Calculated properties

EAM (force field) gives Fe2PdNi (space group P3m1, no. 156) (at 15 GPa) a volume of 11.4 Å³ per atom.

DFT-PBE gives Nd2Ni5Pb (space group Cmcm, no. 63) a lattice constant a of 4.161 Å, a lattice constant b of 15.51 Å and a lattice constant c of 8.957 Å.

rigid-ion Morse (force field) gives ZrGe3O8 (space group Pmmm, no. 47) a volume of 10.3 Å³ per atom.

DFT (LDA) predicts that IrRhNiAl3 (space group P4mm, no. 99) has a density of states within about 0.2 eV of the Fermi level of 0.408 states/eV per atom.